{"formula": "extra Mg atom in borophosphosilicate glass with 3 B and 2 P per 14 Si", "case": "charge 0, mean over cells", "xc": "PBEsol on r²SCAN geometries", "remark": "not checked against measurements; the glass is a bond-switching model; a lower path may be missing", "migration barrier over 10 Å from the lowest-energy site [eV]": 2.31}
{"formula": "orthorhombic TiSi (titanium monosilicide)", "sg": "Pnma", "case": "Br interstitial (Brᵢ), Br takes a site of Si and pushes that atom out, under 1 bar each of HBr and H2, if no compound forms", "xc": "RPBE on rescaled r²SCAN geometries", "remark": "not checked against measurements; the lowest interstitial has a host atom off its site, which may take a high barrier to reach; in the undisturbed crystal it would dissolve less, bind to vacancies more strongly and perhaps move faster; the small cell strains the interstitial, raising its energy", "log₁₀ solubility of Br (Br/host atomic ratio) at 100 °C": -99.6, "log₁₀ solubility of Br (Br/host atomic ratio) at 400 °C": -57.5, "log₁₀ solubility of Br (Br/host atomic ratio) at 800 °C": -37.9}
{"formula": "PdSi", "sg": "Pnma", "case": "(001) surface, MnP-type structure, axes b < a < c, 18.4 Å slab, relaxed in the 1×1 cell, cut between atomic planes 0.89 Å apart, with Si outermost on both sides, for the Si atom 2.01 Å below the outermost atom", "xc": "DFT-r2SCAN", "z − z_bulk (z along the outward surface normal) [Å]": 0.06, "in-plane displacement from the bulk position [Å]": 0.03, "QTAIM atomic charge [e]": 0.70, "shortest Si-Pd interatomic distance [Å]": 2.415}
{"formula": "clean monoclinic ZrO₂(1̄11) slab", "case": "Si atom (bonded to 2 H and 2 N, and to O of the surface) of intact adsorbed SiH2(NEt2)2, coverage 0.75 per nm²", "xc": "PBEsol ΔSCF on r²SCAN+rVV10 geometries", "remark": "not checked against measurements", "silicon 2p3/2 core-level binding-energy shift relative to gas-phase BDEAS Si bonded to 2 H and 2 N [eV]": -0.14}
{"formula": "amorphous GeS2", "case": "one HCl molecule, at one cell's lowest site, centred 3.38 Å from the nearest atom of the undisturbed glass, closest contact H to S 2.23 Å", "xc": "r²SCAN+rVV10", "remark": "not checked against measurements; a learned potential made the glass; for the intact gas, which may also react with the glass", "energy of solution from the gas phase (negative if energetically favourable) [eV]": -0.45, "zero-point energy correction to the solution energy [eV]": 0.04}
{"formula": "bixbyite In2O3", "sg": "Ia-3", "case": "Zr on In's site next to interstitial O, charge 0, spin 1/2, on the In site with 6 O at a mean 2.19 Å, about C1 symmetry, nucleus: O with 1 Zr at 2.08 Å, 1 O at 2.09 Å and 2 In at 2.09 to 2.19 Å, 2.09 Å from the atom with the most spin", "xc": "DFT-HSE06", "remark": "this charge is never the stable one", "principal component of A(¹⁷O) with the smallest absolute value [MHz]": -12.7, "intermediate-magnitude principal value of the ¹⁷O hyperfine tensor [MHz]": -13.2, "¹⁷O principal hyperfine coupling constant (largest in magnitude) [MHz]": -208, "core-polarization contribution to the ¹⁷O isotropic hyperfine coupling constant [MHz]": 56.7}
{"formula": "amorphous In-Ga-Zn oxide (In:Ga:Zn = 1:3:6)", "case": "O atom (bonded to 2 Ga and 1 Zn at 1.85 to 2.12 Å), defect-free, quenched sample 8", "xc": "r²SCAN with semicore states", "remark": "such values missed their lab check; a learned potential made the glass", "¹⁷O quadrupole coupling constant (C_Q) [MHz]": 4.40}
{"formula": "monoclinic hafnium oxide", "sg": "P2₁/c", "case": "defect pair of substitutional Ti on the Hf site and the O self-interstitial (Ti_{Hf}–Oᵢ), charge -1, spin 1/2, about C1 symmetry, nucleus: Hf with 8 O at 2.05 to 2.33 Å, 2.12 Å from the atom with the most spin", "xc": "PBEsol on HSE06 geometries", "remark": "this charge is never the stable one; the isotropic part lacks core polarization", "Hf-177 isotropic HFCC [MHz]": -20.4, "axial part (A∥ − A_iso)/2 of the ¹⁷⁷Hf hyperfine tensor [MHz]": -0.50}
{"formula": "in-plane Al diffusion at the Ir(111)/TiN(111) coincidence interface (N-terminated TiN)", "case": "matched at 16:13 surface cells, rotated by 13.9°, TiN strained by 0.8% and 0.8%", "xc": "DFT-PBEsol", "remark": "the same calculation in r2SCAN missed its lab check; an idealized interface", "E_m of the substitutional Al–Ir vacancy pair along [1̄01] [eV]": 2.52, "E_m of the substitutional Al–Ir vacancy pair along [12̄1] [eV]": 2.52, "migration energy of the Al interstitial or interstitialcy along [1̄01] [eV]": 1.60, "migration energy of the Al interstitial or interstitialcy along [12̄1] [eV]": 1.60}
{"formula": "reaction Cu(hfac)(cod)* → Cu(hfac)* + cod* on Al-terminated θ-CuAl2(001) precovered with 3.8 CH3 per nm²", "case": "1.83 nm² cell, cod: 1,5-cyclooctadiene, hfac: hexafluoroacetylacetonate", "xc": "optB88-vdW//rev-vdW-DF2", "remark": "the same calculation in rev-vdW-DF2 missed its lab check on clean surfaces' barriers; the surface itself rearranges; a bond is so stretched that an adsorbate may be little more than its pieces; an adsorbed state may be short-lived; it may split as it lands; the saddle has no imaginary mode on a rigid slab; the search may have missed a lower arrangement of the layer; further bonds break past the saddle", "activation energy (E_a) relative to the adsorbed reactant state [eV]": 0.89}
{"formula": "interstitial O at the asymmetric 35.4° grain boundary (1 -4 1)/(-11 -4 5) (Σ27) in fcc Ir", "case": "site ranked 1 of 123 from the most stable by a learned potential, 1.06 solute atoms per nm²", "xc": "PBEsol + SOC + Landauer transport", "remark": "the same calculation in r2SCAN missed its lab check on pure metals' clean boundaries", "additional specific resistance due to the solute [fΩ m²]": 0.025, "RA product [fΩ m²]": 0.674, "⟨R⟩ for electrons impinging from the (1 4̄ 1) grain [%]": 56.7, "⟨R⟩ for electrons impinging from the (1̄1 4̄ 5) grain [%]": 56.4, "Landauer–Büttiker conductance per unit area [×10¹⁵ S/m²]": 0.8391}
{"formula": "the reaction CHOH* → CH* + OH* on Mo/Si-terminated tetragonal MoSi2(110)", "xc": "r²SCAN+rVV10//rev-vdW-DF2", "remark": "not checked against measurements", "reaction energy for separately adsorbed reactants and products [eV]": -2.20}
{"formula": "the reactant complex of the gas-phase ligand exchange MoH2Cl2 + BH3 → MoH3Cl + BH2Cl", "case": "triplet", "xc": "PBE0-D3(BJ)//ωB97X-D3(BJ)", "remark": "not checked against measurements", "enthalpy relative to the separated reactants at 298 K [kJ/mol]": -174.2}
{"formula": "H-saturated Si(100)-2×1 (two H per dimer, one on each Si)", "case": "band of the Si-H stretch of SiH bonded to three Si (the 2nd highest in wavenumber of 3 such; 2 modes per cell) at the reacting site after the step Si-H* + Ir(acac)3 → Si-Ir(acac)2* + Hacac, 1.2 nm² cell", "xc": "r²SCAN+rVV10", "remark": "the product may have lower forms", "intensity-weighted mean harmonic frequency [cm^-1]": 2210, "anharmonic wavenumber ν̃_anh (Morse approximation) [cm^-1]": 2134, "harmonic frequency of the deuterated isotopologue (D replacing H) [cm^-1]": 1589}
{"formula": "CaMgSi₂O₆ glass", "case": "reaction Si-O + HF → Si-F + H-O of one molecule with one Si-O bond, at one 1.62 Å bond picked for a low transition state, with the attacked Si bonded to 4 O, and the leaving O to 1 Si and 2 Mg at angles of 110° and 120° to the bond", "xc": "PBE0-D3(BJ) on r²SCAN+rVV10 geometries", "remark": "the same calculation in r2SCAN+rVV10 missed its lab check on reaction energies; a learned potential made the glass; other bonds change too; the search is unsure in glasses with a metal; the attacked bond doesn't fully break", "energy of the product minus that of the free molecule plus the empty glass [eV]": -0.65}
{"formula": "Cl at an interstitial site in amorphous In-Zn oxide (In:Zn = 2:1 at. ratio)", "case": "at a site where it rests at charge -1 as a chloride ion, with Cl bonded to Zn at 2.23 Å, In at 2.79 Å, Fermi level at the conduction band minimum, against ½Cl2", "xc": "HISS", "remark": "a learned potential made the glass; not checked against measurements; one site in one model", "defect formation energy, q = -1 [eV]": -1.21}
{"formula": "amorphous Al2O3 on amorphous InGa3Zn2O8", "case": "O atom (bonded to 1 H at 1.00 Å, 1 Al at 1.74 Å and 1 In at 2.13 Å; bonded to the added H; 2.1 Å into the amorphous InGa3Zn2O8 from the interface) at N on O's site with added H (charge +6; 1.6 Å into the amorphous InGa3Zn2O8 from the interface) in a stack", "xc": "r²SCAN ΔSCF on HSE06 geometries", "remark": "atoms' shifts narrowly missed their lab check; one small model of the interface; includes a wider rearrangement of the stack; an unsure alignment", "E_B − ⟨E_B⟩ for O 1s (average taken inside the amorphous InGa₃Zn₂O₈ without the defect) [eV]": 1.85}
{"formula": "the aqueous conversion of [TiO(C2H6O2)(H2O)3]²⁺ (distorted octahedral, singlet, ligand bound by 2 alcohol OH, protonated at coordinated alcohol O ×2) to [Ti(C2H5O2)(OH)(H2O)3]²⁺ (octahedral, singlet, ligand bound by 1 alcohol O and 1 alcohol OH, protonated at coordinated alcohol O)", "case": "balanced by liquid water; ligand, in any protonation state: ethylene glycol", "xc": "LC-ωPBE-D3(BJ)/SMD//B3LYP-D4 with no outer waters", "remark": "not checked against measurements", "standard free energy change ΔG° at 25 °C [kJ/mol]": 8.4}
{"formula": "amorphous In-Ga-O with In:Ga = 1:1", "case": "O atom (bonded to 2 In and 1 Ga; 3.63 Å from the defect) at interstitial H (charge -1; as a hydroxyl; nearest metals In at 2.5 Å, In at 2.5 Å, In at 2.6 Å, In at 2.8 Å and Ga at 3.0 Å)", "xc": "LAK on r²SCAN geometries", "remark": "such values missed their lab check; a learned potential made the glass; metals trap two of the electrons, and in HSE06 such forms are almost never as stable as charge +1; includes a lasting rearrangement of the glass; the sign means little, as η is near 1", "¹⁷O quadrupole coupling constant (C_Q) [MHz]": -4.29}
{"formula": "the product complex of the gas-phase protolysis RuCp2 + CH3CH2OH → Ru(CH3CH2O)Cp + CpH", "case": "singlet", "xc": "r²SCAN-D4//ωB97X-D3(BJ)", "remark": "not checked against measurements", "enthalpy relative to the separated reactants at 298 K [kJ/mol]": 109.7}
{"formula": "single layer of SnS-type SnSiSSe with Si and Se in the upper sublayer and Sn and S in the lower sublayer", "case": "relaxed from a polar start", "xc": "r²SCAN+rVV10", "remark": "not checked against measurements; the polarization's branch is taken from another method; another form is lower than the polar one", "in-plane P_2D [pC/m]": 500, "Z_eff per metal atom over its polar displacement [e]": 4.3}
{"formula": "polar orthorhombic (Pca21) Hf0.5Zr0.5O2 with Sn on 6.25% of the cation sites", "case": "(111) film at -2% biaxial strain, one quasi-random Hf15Zr15Sn2O64 cell, uniform polarization reversal with oxygen crossing the cation planes, through Pbcm", "xc": "r²SCAN+rVV10", "remark": "this method missed its lab check; real films switch at far lower fields", "homogeneous-switching coercive field from the path's steepest slope, forward [MV/cm]": 14.2, "backward-switching intrinsic E_c, from the steepest gradient of the energy–polarization path [MV/cm]": 14.3}
{"formula": "tetragonal Ti₂CN", "sg": "I4₁/amd", "case": "Pt interstitial (Ptᵢ), an ordered alloy", "xc": "optB86b-vdW on r²SCAN geometries", "remark": "not checked against measurements; it pushes an atom of N off its site", "E_sol(Pt) vs. bulk Pt [eV]": 9.02}
{"formula": "transition state of the gas-phase abstraction Rh(EtCp)(chd) + CH3 → Rh(cyclo[CH2CHCHCHCHCH])(EtCp) + CH4", "case": "doublet path; chd: 1,3-cyclohexadiene", "xc": "ωB97X-D3(BJ)", "magnitude of ν_imag [cm^-1]": 1434, "Hirshfeld group charge Q of the atoms originating from the first reactant [e]": 0.04, "net spin population on the first reactant fragment": 0.43}